Crystal & Symmetry & Functional & Remark & Excess enthalpy over a mechanical mixture of Pm-3m Sr3CaO4 and Pm-3m Ba3CaO4 [meV/atom] \\
\hline
tetragonal BaSr2CaO4 & P4/mmm, #123 & SCAN+rVV10 & doubtful: the cell and its end members may not have kept one structure & 35.06 \\
Ba2SrCaO4 & P4/mmm & rigid-ion Morse (force field) & doubtful: the cell and its end members may not have kept one structure & 24.95 \\